DFT results

r2SCAN ΔSCF on r2SCAN+rVV10 geometries predicts that a Ti atom (bonded to 4 I, and to 2 O of the surface) of intact adsorbed TiI4 on amorphous HfO2 with 6.7 OH per nm² (coverage 0.84 per nm²) (remark: not checked against measurements; one small patch, and a learned potential made the glass; less sure for a transition metal in a compound) has an initial-state part of the Ti 2p3/2 shift (relative to Ti bonded to 4 I in gaseous titanium tetraiodide) of -0.33 eV.